First-principles data

According to revPBE+D3(BJ), Ga<sub>4</sub>P<sub>3</sub>As (Cm, monoclinic) has a reciprocal of the direction-averaged inverse hole effective mass of 0.177 m0.

According to GGA-PBE, AlInO3 (P63/mmc) has a reciprocal of the direction-averaged inverse hole effective mass of 1.479 m0.

According to vdW-DF-cx, Mg<sub>3</sub>Zn<sub>4</sub>S<sub>3</sub>Se<sub>4</sub> (Imm2, orthorhombic) has a reciprocal of the direction-averaged inverse hole effective mass of 0.443 m0.

According to GGA-PBE, ScTaO4 (Cmc21) (remark: doubtful) has a reciprocal of the direction-averaged inverse hole effective mass of 1.437 m0.

According to GGA-PBEsol, WO3 (Pm-3m) (-0.5% biaxial strain in the (001) plane) (remark: doubtful) has a reciprocal of the direction-averaged inverse hole effective mass of 1.663 m0.

According to GGA-PBEsol, Mg<sub>3</sub>CdF<sub>8</sub> (Cmmm, orthorhombic) (uniaxial strain ∥ [100]: +4.5%, transverse dimensions constant) (remark: doubtful) has a reciprocal of the direction-averaged inverse hole effective mass of 1.596 m0.

According to revPBE, Al<sub>2</sub>AsSb (P-4m2, tetragonal) has a reciprocal of the direction-averaged inverse hole effective mass of 0.177 m0.

According to rSCAN, YSc4GaN6 (Cm) has a reciprocal of the direction-averaged inverse hole effective mass of 0.403 m0.